Computed values

Q: What does r²SCAN give for the monoclinic CrPtNi$_3$ (100) surface (C2/m) (12.7 Å film)?
A: The mean distance to the nearest neighbour is 2.407 Å, the distance between the film's outermost nuclei is 11.18 Å and the shortest distance between two atoms is 2.280 Å.

Q: What does AM05 give for Li on the Hg site in trigonal HgZn$_2$SSe$_2$ (P3m1) (1 in 4) (remark: doubtful: it includes the strain energy of another functional's geometry)?
A: The substitution energy is -1.36 eV.